Calculated properties

r²SCAN+U and HSE06 run on Ti2VO4 [Fdd2] finished: maximum thickness-shear electromechanical coupling coefficient k² = 0.1 %, maximum clamped-film piezoelectric constant e31,f = 0.07 C/m2, maximum piezoelectric energy-harvesting figure of merit (FOM) = 0.03 GPa
r²SCAN+rVV10 and r²SCAN run on Ag2CdSiTe3S [Cm, no. 8] finished: maximum thickness-shear electromechanical coupling coefficient k² = 1.7 %, maximum clamped-film piezoelectric constant e31,f = 0.24 C/m2, maximum piezoelectric energy-harvesting figure of merit (FOM) = 0.6 GPa
DFT-r2SCAN run on MgSiAsP [I212121] finished: maximum thickness-shear electromechanical coupling coefficient k² = 0.8 %, maximum clamped-film piezoelectric constant e31,f = 0.25 C/m2, maximum piezoelectric energy-harvesting figure of merit (FOM) = 0.65 GPa
DFT-r2SCAN run on RbClO3 (rubidium chlorate) [R3m, no. 160] finished: maximum thickness-shear electromechanical coupling coefficient k² = 6.7 %, maximum clamped-film piezoelectric constant e31,f = 0.17 C/m2, maximum piezoelectric energy-harvesting figure of merit (FOM) = 0.55 GPa